Computed values

Hf-Ir compound HfIr3, (111)-cut slab, ~9 Å thick by DFT (r2SCAN) → D(E) averaged from about 0.2 eV below to about 0.2 eV above EF 0.991 states/eV per atom
orthorhombic scandium vanadium silicide (ScVSi4) in F222, (110) facet, 6.3 Å thick film by vdW-DF-C09 → D(E) averaged from about 0.2 eV below to about 0.2 eV above EF 0.480 states/eV per atom
hexagonal iron palladium in P6_3/mmc, (10-10) facet, 4.6 Å thick film by DFT-PBE → D(E) averaged from about 0.2 eV below to about 0.2 eV above EF 0.824 states/eV per atom, spin polarization near the Fermi level -60.78 %, maximum local spin moment 3.066 Bohr magnetons
face-centered cubic silver, (001) facet, 8.1 Å thick film by DFT-PBEsol → D(E) averaged from about 0.2 eV below to about 0.2 eV above EF 0.291 states/eV per atom
α-scandium, (0001) facet, 12.7 Å thick film by DFT-PBE → D(E) averaged from about 0.2 eV below to about 0.2 eV above EF 2.535 states/eV per atom
tetragonal Co2LaGeSi in I4mm by DFT-PBE → D(E) averaged from about 0.2 eV below to about 0.2 eV above EF 0.842 states/eV per atom
orthorhombic lithium cuprate in Immm, (010) facet, 5.5 Å thick film by DFT-PBE → D(E) averaged from about 0.2 eV below to about 0.2 eV above EF 0.685 states/eV per atom
beta-diplatinum silicide, (10-10) facet, 11.2 Å thick film by DFT (r2SCAN) → D(E) averaged from about 0.2 eV below to about 0.2 eV above EF 0.257 states/eV per atom